Relaxed structures from a DFT study of Ga on Mg's site next to Li on Mg's site in MgO (Fm-3m)

They can include metastable forms and reference structures, such as a clean host or a free molecule. Learned potentials proposed many of the starting structures, and made any amorphous part.

A periodic cell (GaLiMg78O80, charge -2), relaxed in HSEsol:
160
Lattice="4.1752 8.3503 -8.3503 8.3503 8.3503 4.1752 8.3503 -8.3503 4.1752" pbc="T T T"
Mg 4.174 6.295 -6.285
Mg 8.348 6.266 -6.259
O 8.359 8.346 -6.256
Mg 6.232 8.35 -6.295
Mg 8.353 10.438 -6.259
O 6.284 6.262 -6.239
O 8.323 2.117 -4.175
Mg 10.467 2.121 -4.174
Mg 4.165 4.184 -4.177
O 6.258 4.178 -4.174
Mg 8.344 4.175 -4.177
O 10.431 4.193 -4.175
Mg 6.256 6.267 -4.177
O 8.352 6.261 -4.171
Mg 10.435 6.26 -4.176
Mg 8.334 8.346 -4.181
O 10.439 8.329 -4.174
O 6.263 8.35 -4.168
O 8.33 10.412 -4.176
Mg 10.436 10.365 -4.176
O 10.45 12.287 -4.175
Mg 12.514 12.52 -4.173
O 2.086 4.159 -4.15
O 4.194 6.259 -4.139
O 8.342 0.005 -2.08
Mg 10.469 0.003 -2.112
O 2.09 2.087 -2.084
Mg 4.169 2.086 -2.081
O 6.261 2.086 -2.088
Mg 8.357 2.084 -2.096
O 10.436 2.112 -2.067
Mg 12.523 2.059 -2.12
O 14.616 2.092 -2.086
O 4.176 4.173 -2.085
Mg 6.262 4.166 -2.092
O 8.351 4.177 -2.091
Mg 10.44 4.175 -2.081
O 12.52 4.184 -2.082
Mg 14.613 4.177 -2.083
O 6.27 6.262 -2.098
Mg 8.358 6.262 -2.092
O 10.442 6.262 -2.093
Mg 12.519 6.261 -2.094
O 14.583 6.265 -2.112
Mg 16.72 6.271 -2.063
O 8.353 8.348 -2.094
Mg 10.436 8.345 -2.076
O 12.521 8.346 -2.088
Mg 14.613 8.347 -2.082
Mg 8.357 10.444 -2.096
O 10.438 10.408 -2.065
Mg 12.519 10.438 -2.089
O 14.612 10.438 -2.087
Mg 16.708 10.435 -2.078
Mg 10.445 12.544 -2.11
O 12.528 12.519 -2.078
Mg 14.608 12.532 -2.095
O 12.528 0.005 -2.031
Mg 6.272 6.268 -0.058
Mg 6.263 -2.089 -0.005
O 8.329 -2.086 0.022
O 2.161 0.014 0.004
Mg 4.18 0.01 0.002
O 6.263 -0.002 -0.003
Mg 8.358 -0.004 -0.005
O 10.431 0.023 0.036
Mg 12.519 -0.001 0.001
Mg 2.063 2.063 0.005
O 4.183 2.098 0.002
Mg 6.266 2.089 -0.001
O 8.351 2.088 0
Mg 10.438 2.088 0.003
O 12.522 2.09 0.008
Mg 14.609 2.088 -0.008
Mg 4.182 4.178 0.006
O 6.266 4.158 -0.023
Mg 8.346 4.182 0.005
O 10.437 4.176 0.005
Mg 12.517 4.161 -0.002
O 14.586 4.156 -0.002
Mg 16.732 4.208 -0.001
O 8.376 6.259 -0.033
Mg 10.434 6.266 0.007
O 12.508 6.263 -0.003
Mg 14.539 6.263 -0.002
O 16.461 6.275 -0.001
Ga 18.873 6.348 0.001
O 10.443 8.349 0
Mg 16.696 8.34 0
Mg 8.348 8.351 0
Mg 12.511 8.363 0.008
O 14.577 8.377 -0.002
O 18.73 8.527 0.001
Mg 10.43 10.437 0.007
O 12.52 10.445 0.004
Mg 14.606 10.443 -0.002
Mg 10.44 -2.083 0.061
O 6.276 6.275 1.879
O 8.354 8.356 2.033
O 4.178 -4.172 2.089
Mg 6.267 -4.175 2.082
O 8.35 -4.165 2.086
Mg 10.435 -4.188 2.099
O 6.258 -2.088 2.09
Mg 8.344 -2.089 2.089
O 10.433 -2.086 2.102
Mg 12.527 -2.088 2.091
Mg 6.262 -0.006 2.077
O 8.349 -0.005 2.092
Mg 10.439 0.011 2.096
O 12.526 0.004 2.091
Mg 14.614 0.013 2.08
O 6.265 2.057 2.065
Mg 8.346 2.087 2.091
O 10.439 2.092 2.093
Mg 12.527 2.091 2.088
O 14.614 2.096 2.084
O 4.18 4.179 2.09
Mg 6.271 4.192 2.112
O 8.354 4.168 2.081
Mg 10.433 4.183 2.101
O 12.524 4.174 2.089
Mg 14.616 4.183 2.077
O 16.704 4.181 2.086
Mg 8.351 6.295 2.115
O 10.459 6.262 2.074
Mg 12.518 6.267 2.095
O 14.582 6.264 2.108
Mg 16.718 6.271 2.062
Mg 10.406 8.349 2.126
Mg 14.611 8.346 2.081
O 12.528 8.354 2.086
O 18.798 6.275 2.299
O 14.612 0.024 4.14
Li 8.368 -8.328 4.178
O 8.363 -6.187 4.177
Mg 8.36 -4.17 4.177
O 10.449 -4.168 4.177
O 8.346 -2.086 4.17
Mg 10.445 -2.089 4.179
O 12.513 -2.086 4.154
Mg 8.361 -0.007 4.177
O 10.444 -0.002 4.175
Mg 12.539 -0.004 4.181
O 8.376 2.051 4.177
Mg 10.444 2.086 4.18
O 12.53 2.085 4.175
Mg 14.622 2.09 4.173
O 16.701 2.097 4.168
O 10.465 4.15 4.179
Mg 12.528 4.17 4.176
O 14.613 4.177 4.17
Mg 16.709 4.178 4.176
O 8.523 6.205 4.177
Mg 10.467 6.293 4.181
O 12.536 6.257 4.183
O 14.613 2.113 6.244
O 12.52 0.005 6.255
Mg 14.646 0.003 6.288
Mg 16.698 2.06 6.297
